Mg_Ti substitutional defect at the 180° DW on (100) in tetragonal PbTiO3 (a, b lattice-matched to SrTiO3, defect charge -2 e, position (0.5, 0.5, 0.5) in fractions of the non-polar parent unit cell, 1 defect/65 Å² of domain wall) was studied in r²SCAN+rVV10, where its shortest bond length of Mg at its most favorable position at the domain wall equals 2.02 angstrom, its QB(Mg), lowest-energy site at the wall equals 1.76 e, its distance from Mg to its nearest bonded neighbour in the preferred domain equals 2.01 angstrom and its Bader atomic charge of Mg in the domain where it is most stable equals 1.76 e.
Al-site Mg paired with Al-site Hf at the (21-30) 180° domain boundary in AlN (wurtzite) (kinked IDB*, kink spacing 2½ cells, migrating by kink motion, charge state 0, defect at fractional coordinates (0.333, 0.667, 0) and (-0.667, -0.333, 0) of the nonpolar parent cell, one defect per 82 Å² of wall) was studied in r²SCAN+rVV10, where its shortest bond length of Mg at its most favorable position at the domain wall equals 1.97 angstrom, its QB(Mg), lowest-energy site at the wall equals 1.69 e, its shortest bond length of Hf at its most favorable position at the domain wall equals 1.96 angstrom, its QB(Hf), lowest-energy site at the wall equals 2.32 e, its distance from Mg to its nearest bonded neighbour in the preferred domain equals 1.99 angstrom and its Bader atomic charge of Mg in the domain where it is most stable equals 1.69 e.